| Crystal | Symmetry | System | Method | Result |
|---|---|---|---|---|
| Sr5Nb4O15 | P-3c1 | - | DFT-r2SCAN | elastic shear modulus 67 GPa; Young's modulus (Y) 171 GPa |
| K<sub>3</sub>SbSe<sub>3</sub> | P2<sub>1</sub>3 | - | DFT-HSE06 | theoretical bandgap 3.10 eV |
| (111)-oriented Zr<sub>3</sub>Y<sub>4</sub>O<sub>12</sub> surface | P-1 | - | DFT-r2SCAN | IP 6.34 eV |
| AlYC | Cmcm | Li<sub>i</sub> | r2SCAN+D4 | binding energy (BE) of one additional Li atom -1.51 eV; single-Li insertion potential -1.51 V; partial atomic volume of a single added Li atom 12.1 Å3; total magnetic moment of the cell with one extra Li atom relative to the pristine cell 0.00 Bohr magnetons |
| Nb<sub>8</sub>CuLi<sub>3</sub>O<sub>22</sub> | P1 | - | r2SCANh | volume 12.1 Å^3/atom |
| (11-22)-oriented Pd<sub>6</sub>ScSi<sub>4</sub> surface | P-6m2 | - | DFT-r2SCAN | vacuum work function 4.26 eV |
| Ti<sub>2</sub>PbO<sub>5</sub> | Pmmn | - | DFT-r2SCAN | elastic shear modulus 37 GPa; Young's modulus (Y) 90 GPa |
| Zn<sub>16</sub>Ba<sub>2</sub>Li | R3m | - | r2SCAN+rVV10 | volume 17.3 Å^3/atom |
| ordered Ta<sub>0.875</sub>Nb<sub>0.125</sub> | I4/mmm | - | RPBE | E<sub>ads</sub>(H) from RPBE -0.87 eV; adsorption energy of OH calculated with the RPBE functional -1.648 eV; DFT-RPBE adsorption energy of atomic hydrogen minus that of OH 0.78 eV |
| (111)-oriented ZnPtGe surface | F-43m | - | RPBE | RPBE molecular adsorption energy of O<sub>2</sub> -0.55 eV |
| GaTa<sub>4</sub>Si | P4/mcc | - | DFT-r2SCAN | volume 16.4 Å^3/atom |
| (21-31)-oriented SnTl<sub>6</sub>Br<sub>8</sub> surface | R-3 | - | r2SCAN+rVV10 | surface formation energy 0.23 J m-2 |
| (011)-oriented CuLuSrSe<sub>3</sub> surface | Cmcm | - | DFT-r2SCAN | surface formation energy 0.50 J m-2 |
| VCd<sub>7</sub>Hg<sub>8</sub>Te<sub>8</sub>S<sub>8</sub> | P1 | - | DFT-HSE06 | theoretical bandgap 0.32 eV |
| LiFe6Ga6 | Immm | - | DFT-r2SCAN | maximum atomic magnetic moment μ<sub>max</sub> 2.41 Bohr magnetons; μ<sub>0M</sub> 0.00 T; absolute spin polarisation at the Fermi level 0.00 %; lowest energy among non-FM spin configurations, referenced to FM -29 meV per magnetic atom |
| Cu<sub>4</sub>CaP<sub>2</sub> | P4<sub>2</sub>/mnm | - | DFT-r2SCAN | net magnetization 0.00 μB/atom |